At the DFT (r2SCAN) level, a Ga atom (bonded to 4 O; 3.87 Å from the defect) at an O vacancy holding one H (charge +1; as H on metal; the missing O was bonded to 2 Ga and 1 Zn; nearest metals Ga at 1.8 Å, Ga at 2.1 Å, Zn at 2.7 Å, In at 3.6 Å and In at 3.9 Å) in low-density a-InGaZnO4 (ρ = 5.24 g/cm³) (remark: such values missed their lab check; a learned potential made the glass; the sign means little, as η is near 1) shows a ⁷¹Ga quadrupole coupling constant (C_Q) of 16.8 MHz and an asymmetry parameter of the nuclear quadrupole interaction of 0.94. At the r²SCAN on HSE06 geometries level, a nearest-neighbor As(Si)–Mg(Si) pair in α-quartz SiO2 in P3221 (charge 0, spin 1/2, about C1 symmetry, nucleus: Si with 4 O at 1.61 to 1.63 Å, 3.77 Å from the atom with the most spin) (remark: HSE06, which gave the structure, may spread the hole too far) shows a net unpaired spin inside the atomic Voronoi polyhedron of -0.001 electrons.